{"compound": "Ag5Hg4P8Cl5", "space_group": "C2/m", "system": "(001) surface", "method": "r²SCAN+rVV10", "γ_surf [J/m2]": 0.53}
{"compound": "Hf2AlGe3", "space_group": "Amm2", "method": "the Boltzmann equation for a metal (on r²SCAN's electron-phonon coupling, with PBEsol's spin-orbit correction)", "electron mean free path λ at room temperature (r2SCAN, with any SOC correction) [nm]": 12.8, "ρph(300 K) from r2SCAN with any SOC correction [uOhm cm]": 20.10, "r2SCAN square-wire resistivity ρ (w = 8 nm, T = 300 K, any SOC correction included) [uOhm cm]": 27.8, "electron transport relaxation time τtr at room temperature (Drude model, r2SCAN, incl. any SOC correction) [fs]": 17.5, "ρ_max/ρ_min over crystal directions": 2.84, "smallest principal value of the phonon-limited resistivity tensor at room temperature [uOhm cm]": 11.85}
{"compound": "SrTe2", "space_group": "I4/mcm", "method": "r²SCAN+rVV10", "volume per atom [Å³/atom]": 34.6}
{"compound": "B2 VFe", "method": "r²SCAN", "heat of formation [eV/atom]": -0.06}
{"compound": "wulfenite (PbMoO4)", "space_group": "I4_1/a", "method": "HSE", "300 K lattice thermal conductivity (LTC) along a from the Peierls–Boltzmann equation using HSE06 [W/(m K)]": 0.92, "κ_lat along the b axis at room temperature from the phonon Boltzmann equation in HSE06 [W/(m K)]": 0.92, "c-axis lattice thermal conductivity at room temperature from the Boltzmann transport equation with HSE06 [W/(m K)]": 0.80, "phonon mean free path at 50% cumulative lattice thermal conductivity at room temperature (BTE, HSE06) [nm]": 0.9, "isotopically pure mean κL at room temperature (HSE06, BTE) [W/(m K)]": 0.88, "four-phonon scattering fraction for heat-carrying phonons at room temperature (BTE, HSE06) [%]": 27.4, "experiment": "thermal conductivity 1.5 W/(m K) (same along a and c), thermal conductivity 1.5 W/(m K) (along c)"}
{"compound": "RaY2NiO5", "space_group": "Immm", "method": "Boltzmann equation in the hybrid HSE06", "κC/(κP + κC) at room temperature (phonon BTE, HSE06) [%]": 13.00, "mean phonon Γ/ω (HSE06, 300 K) [%]": 3.9}
{"compound": "NbNi5Cu2 (114)", "space_group": "I4/mmm", "system": "nonmagnetic calculation", "method": "r²SCAN", "γ_surf [J/m2]": 2.14}
{"compound": "Ag2GeTeS2", "space_group": "Imm2", "method": "r²SCAN+rVV10", "net magnetization [μB per atom]": 0.00}
{"compound": "Mg4Te3Se", "space_group": "Pmm2", "method": "r²SCAN+rVV10", "shear elastic modulus [GPa]": 14, "E-modulus [GPa]": 38}
{"compound": "Ag2MgGeO4", "space_group": "Pc", "system": "temperature: 300", "method": "r²SCAN", "κ_lat along the highest-conductivity axis (T = 300 K, r²SCAN) [W/(m K)]": 0.835, "average lattice thermal conductivity κL at room temperature without isotope scattering (Boltzmann transport equation, r2SCAN) [W/(m K)]": 0.77, "four-phonon scattering fraction for heat-carrying modes at room temperature from the Boltzmann transport equation with r2SCAN [%]": 31.3, "phonon mean free path at which the normalized cumulative κL reaches 0.5 (BTE with r2SCAN, T = 300 K) [nm]": 1.3, "aa component of the lattice thermal conductivity tensor at room temperature (BTE with r2SCAN force constants) [W/(m K)]": 0.83, "b-axis lattice thermal conductivity at room temperature from the Boltzmann transport equation with r2SCAN [W/(m K)]": 0.67}
{"compound": "Sr7Pb3N2 (041)", "space_group": "Cmmm", "method": "r²SCAN", "γ_surf [J/m2]": 0.67}
{"compound": "MgZn3O4", "space_group": "Cm", "method": "Boltzmann equation in r²SCAN", "wave-like tunneling fraction of the lattice thermal conductivity at room temperature from the Boltzmann transport equation with r2SCAN [%]": 0.63, "lattice thermal conductivity anisotropy κ_max/κ_min at room temperature (r2SCAN)": 1.21, "lattice thermal conductivity along the least conductive direction at room temperature (r2SCAN) [W/(m K)]": 26.29, "mean phonon Γ/ω (r2SCAN, 300 K) [%]": 0.9, "r2SCAN BTE lattice thermal conductivity at room temperature, averaged over x, y and z [W/(m K)]": 28.29}
{"compound": "TbNi3CuB", "space_group": "P6/mmm", "method": "r²SCAN", "mass density [g/cc]": 9.14, "energy relative to the most stable decomposition products [meV/atom]": -41, "N(EF) [per eV per atom]": 0.49}
{"compound": "Li3IrIn4 (101)", "space_group": "I4/mmm", "method": "r²SCAN+rVV10", "γ_surf [J/m2]": 0.88}
{"compound": "A15 Mo3Al", "space_group": "Pm-3n", "method": "r²SCAN", "volume per atom [Å³/atom]": 15.1}
{"compound": "Zn2TeSe", "space_group": "R3m", "method": "r²SCAN+rVV10", "net magnetization [μB per atom]": 0.00}
{"compound": "thortveitite-type In2Ge2O7 (001)", "space_group": "C2/m", "method": "r²SCAN", "γ_surf [J/m2]": 1.16}
{"compound": "BeGeAs2", "space_group": "I-42d", "system": "temperature: 300, grain: 20, mass of: Be, mass: 200.0", "method": "Boltzmann equation in the hybrid HSE06, with Be's mass set to 200", "wave-like tunneling fraction of κL at room temperature from the HSE06 Boltzmann transport equation with one element's atomic mass altered [%]": 0.46, "four-phonon scattering fraction for heat-carrying phonons at room temperature (BTE, HSE06, one element's mass changed) [%]": 6.6, "Λ50% of κL accumulation (300 K, BTE, HSE06, one element's mass changed) [nm]": 688.8, "a-axis lattice thermal conductivity at room temperature (BTE, HSE06, atomic mass of one element modified) [W/(m K)]": 24.87, "κL along b at room temperature (BTE, HSE06, one element's mass modified) [W/(m K)]": 24.87, "lattice thermal conductivity along the c axis at room temperature (BTE, HSE06) with the atomic mass of one element altered [W/(m K)]": 25.53}
{"compound": "Sr3Ga4O9", "space_group": "P-1", "method": "r²SCAN", "lattice contribution to the thermal conductivity at room temperature, maximized over direction (Boltzmann equation, r2SCAN functional) [W/(m K)]": 2.45}
{"compound": "Mg3Au2Zn (0001)", "space_group": "P-3m1", "method": "r²SCAN", "γ_surf [J/m2]": 0.87}
{"compound": "RhSbS", "space_group": "P213", "system": "(100) surface", "method": "r²SCAN+rVV10", "γ_surf [J/m2]": 1.30}
{"compound": "BiInTa2O8", "space_group": "P-1", "method": "r²SCAN", "shear elastic modulus [GPa]": 69, "E-modulus [GPa]": 180}
{"compound": "Sc2CoCuSn2", "space_group": "Pmc21", "method": "r²SCAN+rVV10", "volume per atom [Å³/atom]": 18.6}
{"compound": "Ba4SiBr4", "space_group": "C2/m", "method": "HSE", "calculated minimum vertical gap between the valence and conduction bands [eV]": 0.99, "mass density [g/cc]": 3.73, "energy relative to the most stable decomposition products [meV/atom]": 2}
{"compound": "LaMoO3", "space_group": "Pnma", "system": "temperature: 300", "method": "Boltzmann equation in r²SCAN+U", "mean phonon Γ/ω (r2SCAN+U, 300 K) [%]": 2.2, "off-diagonal share of the phonon thermal conductivity at room temperature in an r2SCAN+U BTE calculation [%]": 7.16}
{"compound": "AlSe", "space_group": "P-6m2", "method": "r²SCAN+rVV10", "mass density [g/cc]": 3.52, "energy relative to the most stable decomposition products [meV/atom]": 11, "cohesive energy (E_coh) [eV/atom]": 4.04}
{"compound": "SrCaZn2", "space_group": "Pmc21", "method": "r²SCAN", "net magnetization [μB per atom]": 0.00}
{"compound": "CoTi4S8", "space_group": "C2/m", "method": "r²SCAN", "mass density [g/cc]": 3.66, "energy relative to the most stable decomposition products [meV/atom]": -5, "cohesive energy (E_coh) [eV/atom]": 5.04, "N(EF) [per eV per atom]": 0.30}
{"compound": "V3AlC2", "space_group": "P6_3/mmc", "method": "r²SCAN", "mass density [g/cc]": 5.19, "energy relative to the most stable decomposition products [meV/atom]": 4, "cohesive energy (E_coh) [eV/atom]": 6.08, "N(EF) [per eV per atom]": 0.49}
{"compound": "BaAgSF", "space_group": "P4/nmm", "method": "r²SCAN+rVV10", "bulk modulus B [GPa]": 62}
{"compound": "Sc3GeN2", "space_group": "P6_3/mmc", "method": "r²SCAN", "smallest principal value of the phonon-limited resistivity tensor at room temperature [uOhm cm]": 23.23}
{"compound": "FeCo4Ga (101)", "space_group": "C2/m", "method": "r²SCAN", "work function Φ [eV]": 4.76}